First-principles data

Formula & Case & Functional & Remark & min. E$_{seg}$, E(most stable segregation site) − E(most stable site in bulk Cu) [eV] \\
\hline
Si impurity at the Σ19 (331)/[1$\bar{1}$0] symmetric tilt boundary of fcc Cu & segregant areal density 0.9 nm^-2 & RPBE & the same calculation in r2SCAN missed its lab check & -0.19 \\